Computed values

| compound | case | method | remark | Zn 2p binding energy shift due to initial-state effects, relative to the line averaged over the interior of the amorphous InGaZn<sub>4</sub>O<sub>7</sub> before the defect is introduced [eV] | core-hole screening part of the zinc 2p XPS peak shift from the mean position inside the defect-free amorphous InGaZn<sub>4</sub>O<sub>7</sub> layer [eV] |
|---|---|---|---|---|---|
| a-Al<sub>2</sub>O<sub>3</sub> on a-InGaZn<sub>4</sub>O<sub>7</sub> | Zn atom (bonded to 4 O at 1.88 to 2.13 Å; 3.4 Å from the defect's centre; 4.0 Å into the amorphous InGaZn4O7 from the interface) at N on O's site with added H (charge +5; spin moment 1 μB; 6.7 Å into the amorphous InGaZn4O7 from the interface) in a stack | PBEsol ΔSCF on HSE06 geometries | atoms' shifts narrowly missed their lab check; one small model of the interface; includes a wider rearrangement of the stack; an unsure alignment; atoms move off their sites | 1.28 | -0.06 |